Computed values

Within harmonic transition-state theory on RPBE//rev-vdW-DF2, the reaction N2* → 2 N* on Co/Si-terminated CoSi(100) precovered with 15.4 Si per nm² (1.17 nm² of surface per periodic cell) (remark: the surface itself rearranges) is found to have a lg(k_fwd/s⁻¹) at 200 °C of -7.2, a lg(k_fwd/s⁻¹) at 300 °C of -4.4, a lg(k_fwd/s⁻¹) at 400 °C of -2.5, a log10 of the reverse rate coefficient in s⁻¹ per surface site at 300 °C, for unit coverages of the reacting species of -16.1 and a log10 of the reactive uptake coefficient per gas-surface collision at T = 300 °C of -18.3.